Computed values

At the LC-ωPBE-D3(BJ)/SMD//B3LYP-D4 with no outer waters level, the aqueous conversion of [HfF3(OH)2(H2O)]⁻ (octahedral, singlet) to [HfF3(OH)2(H2O)2]⁻ (pentagonal bipyramidal, singlet) (any H2O consumed or released counted as liquid water) (remark: not checked against measurements) shows a standard Gibbs energy change at 25 °C of 38.1 kJ/mol.
According to PBE0-D3(BJ)/SMD//B3LYP-D4 with no outer waters, the aqueous conversion of [Zr(C2H5NO2)(OH)2(H2O)4]²⁺ (distorted dodecahedral, singlet, ligand bound by 2 carboxyl O, protonated at amine N) to [Zr(C2H5NO2)(OH)2(H2O)3]²⁺ (octahedral, singlet, ligand bound by 1 carboxyl O, protonated at amine N) (balanced by liquid water; ligand, in any protonation state: glycinate) (remark: not checked against measurements) has a standard Gibbs energy change at 25 °C of -9.9 kJ/mol.
At the r²SCAN-D4/SMD//B3LYP-D4 with no outer waters level, the aqueous conversion of [B(C2O4)(OH)(H2O)] (tetrahedral, singlet, ligand bound by 2 carboxyl O) to [B(C2HO4)(OH)2] (trigonal planar, singlet, ligand bound by 1 carboxyl O, protonated at carboxyl O) (balanced by liquid water; ligand, in any protonation state: oxalate) (remark: not checked against measurements) shows a standard Gibbs energy change at 25 °C of 9.7 kJ/mol.
According to ωB97M-V/SMD//B3LYP-D4 with 12 explicit outer waters and a learned potential's vibrations, the aqueous conversion of [Ge(H2PO4)2(OH)2(H2O)] (trigonal bipyramidal, singlet, ligand bound by 2 phosphoryl O, protonated at phosphoryl O ×4) to [Ge(H2PO4)(H3PO4)(OH)3(H2O)] (octahedral, singlet, ligand bound by 2 phosphoryl O, protonated at phosphoryl O ×5) (balanced by liquid water; ligand, in any protonation state: phosphate) (remark: not checked against measurements; unsure by about 10 kJ/mol; a species may have a lower form) has a standard Gibbs energy change at 25 °C of 25.0 kJ/mol.
At the LC-ωPBE-D3(BJ)/SMD//B3LYP-D4 with no outer waters level, the aqueous conversion of [Zr(C2O4)(OH)2(H2O)3] (pentagonal bipyramidal, singlet, ligand bound by 2 carboxyl O) to [Zr(C2O4)(OH)2(H2O)2] (octahedral, singlet, ligand bound by 2 carboxyl O) (balanced by liquid water; ligand, in any protonation state: oxalate) (remark: not checked against measurements) shows a standard Gibbs energy change at 25 °C of -3.6 kJ/mol.
At the PBE0-D3(BJ)/SMD//B3LYP-D4 with no outer waters level, the aqueous conversion of [Zr(CHO2)(OH)3(H2O)2] (distorted octahedral, singlet, ligand bound by 1 carboxyl O) to [Zr(CHO2)(OH)3(H2O)] (octahedral, singlet, ligand bound by 2 carboxyl O) (balanced by liquid water; ligand, in any protonation state: formate) (remark: not checked against measurements) shows a standard Gibbs energy change at 25 °C of 12.7 kJ/mol.
At the PBE0-D3(BJ)/SMD//B3LYP-D4 with no outer waters level, the aqueous conversion of [WO2(OH)(H2O)3]⁺ (distorted octahedral, singlet) to [WO(OH)3(H2O)2]⁺ (octahedral, singlet) (any H2O consumed or released counted as liquid water) (remark: not checked against measurements) shows a standard Gibbs energy change at 25 °C of -3.1 kJ/mol.
At the ωB97M-V/SMD//B3LYP-D4 with no outer waters level, the aqueous conversion of [Mn(NH3)5(H2O)]²⁺ (octahedral, sextet) to [Mn(NH3)5]²⁺ (trigonal bipyramidal, sextet) (any H2O consumed or released counted as liquid water) (remark: not checked against measurements) shows a standard Gibbs energy change at 25 °C of 9.4 kJ/mol.
At the r²SCAN-D4/SMD//B3LYP-D4 with no outer waters level, the aqueous conversion of [Zn(C2H4NO2)(H2O)4]⁺ (octahedral, singlet, ligand bound by 1 amine N and 1 carboxyl O) to [Zn(C2H4NO2)(H2O)3]⁺ (trigonal bipyramidal, singlet, ligand bound by 1 amine N and 1 carboxyl O) (balanced by liquid water; ligand, in any protonation state: glycinate) (remark: not checked against measurements) shows a standard Gibbs energy change at 25 °C of 7.1 kJ/mol.
At the ωB97M-V/SMD//B3LYP-D4 with 12 explicit outer waters and a learned potential's vibrations level, the aqueous conversion of [Hf(C2H5NO2)(OH)2(H2O)3]²⁺ (pentagonal bipyramidal, singlet, ligand bound by 2 carboxyl O, protonated at amine N) to [Hf(C2H5NO2)(OH)2(H2O)3]²⁺ (octahedral, singlet, ligand bound by 1 carboxyl O, protonated at amine N) (ligand, in any protonation state: glycinate) (remark: not checked against measurements; unsure by about 10 kJ/mol) shows a standard Gibbs energy change at 25 °C of 20.0 kJ/mol.
According to PBE0-D3(BJ)/SMD//B3LYP-D4 with no outer waters, the aqueous conversion of [Cu(C2O4)(H2O)4] (octahedral, doublet, ligand bound by 2 carboxyl O) to [Cu(C2O4)(H2O)3] (square pyramidal, doublet, ligand bound by 2 carboxyl O) (balanced by liquid water; ligand, in any protonation state: oxalate) (remark: not checked against measurements) has a standard Gibbs energy change at 25 °C of -6.5 kJ/mol.
According to r²SCAN-D4/SMD//B3LYP-D4 with no outer waters, the aqueous conversion of [Ti(C2H7O7P2)(OH)(H2O)3]²⁺ (octahedral, singlet, ligand bound by 2 phosphoryl O, protonated at alcohol O and phosphoryl O ×3) to [Ti(C2H6O7P2)(H2O)5]²⁺ (pentagonal bipyramidal, singlet, ligand bound by 2 phosphoryl O, protonated at alcohol O and phosphoryl O ×2) (balanced by liquid water; ligand, in any protonation state: 1-hydroxyethane-1,1-diphosphonate) (remark: not checked against measurements) has a standard Gibbs energy change at 25 °C of 37.4 kJ/mol.
At the LC-ωPBE-D3(BJ)/SMD//B3LYP-D4 with no outer waters level, the aqueous conversion of [Zn(C2O4)(H2O)4] (octahedral, singlet, ligand bound by 2 carboxyl O) to [Zn(C2O4)(H2O)3] (trigonal bipyramidal, singlet, ligand bound by 2 carboxyl O) (balanced by liquid water; ligand, in any protonation state: oxalate) (remark: not checked against measurements) shows a standard Gibbs energy change at 25 °C of -4.3 kJ/mol.
At the r²SCAN-D4/SMD//B3LYP-D4 with no outer waters level, the aqueous conversion of [Ga(NO2)(H2O)5]²⁺ (octahedral, singlet, ligand bound by 1 O) to [Ga(NO2)(H2O)4]²⁺ (capped octahedral, singlet, ligand bound by 1 N and 2 O) (balanced by liquid water; ligand, in any protonation state: nitrite) (remark: not checked against measurements) shows a standard Gibbs energy change at 25 °C of 9.8 kJ/mol.
At the PBE0-D3(BJ)/SMD//B3LYP-D4 with no outer waters level, the aqueous conversion of [Co(C4H13N3)(H2O)3]²⁺ (octahedral, quartet, ligand bound by 3 amine N) to [Co(C4H13N3)(H2O)3]²⁺ (octahedral, doublet, ligand bound by 3 amine N) (ligand, in any protonation state: diethylenetriamine) (remark: not checked against measurements) shows a standard Gibbs energy change at 25 °C of 38.7 kJ/mol.
According to ωB97M-V/SMD//B3LYP-D4 with no outer waters, the aqueous conversion of [Co(C3H4N2)(H2O)5]²⁺ (octahedral, quartet, ligand bound by 1 ring N, protonated at ring N) to [Co(C3H4N2)(H2O)4]²⁺ (trigonal bipyramidal, quartet, ligand bound by 1 ring N, protonated at ring N) (balanced by liquid water; ligand, in any protonation state: imidazole) (remark: not checked against measurements) has a standard Gibbs energy change at 25 °C of 22.6 kJ/mol.